Simulation summary

Within PET-OMAD-S (machine-learned potential), Al4NAs3 (Amm2) (+3% biaxial strain in the (010) plane) (remark: without LO-TO splitting) is found to have a top optical phonon of 551 cm⁻¹.
RbHS (P2_1/m) (+1.5% biaxial strain in the (010) plane) was studied in PBEsol (remark: without LO-TO splitting), where its top optical phonon equals 2562 cm⁻¹.
Within optB88-vdW, AlAsSiSe (P3m1) (remark: without LO-TO splitting) is found to have a top optical phonon of 489 cm⁻¹.
rhombohedral silver fulminate (AgNCO) (at 4 GPa) was studied in r²SCAN (remark: without LO-TO splitting), where its top optical phonon equals 2204 cm⁻¹.
Within r²SCAN, NiTi intermetallic (P2_1/m) (+1.2% shear strain between [100] and [010]) (remark: without LO-TO splitting) is found to have a top optical phonon of 258 cm⁻¹.
Within PET-OMAD-S (machine-learned potential), Ga3N2P (I-4m2) (remark: without LO-TO splitting) is found to have a top optical phonon of 569 cm⁻¹.
Within PBEsol, TiHfNbC3 (titanium hafnium niobium carbide) (Imm2) (remark: without LO-TO splitting) is found to have a top optical phonon of 675 cm⁻¹.
Nb4CN (Cmmm) was studied in PBEsol (remark: without LO-TO splitting), where its top optical phonon equals 700 cm⁻¹.